a-InGaZnO₄, O atom (of those within 4 Å) whose 1s level changes most at an O vacancy (charge +2) / r²SCAN with a full core hole (remark: such values missed their lab check; a learned potential made the glass; some sites include a lasting rearrangement of the glass) / onset of the O K-edge absorption (where the cross-section reaches 0.25 Mb, with 1 eV broadening, calibrated to ZnO's measured peak, mean over the 3 sites where it's bonded to 3 In): 531.15 eV / onset of the O K-edge absorption (where the cross-section reaches 0.25 Mb, with 1 eV broadening, calibrated to ZnO's measured peak, mean over the 7 sites where it's bonded to 1 In and 2 Ga): 532.21 eV / onset of the O K-edge absorption (where the cross-section reaches 0.25 Mb, with 1 eV broadening, calibrated to ZnO's measured peak, mean over the 8 sites where it's bonded to 1 In, 1 Ga and 1 Zn): 531.67 eV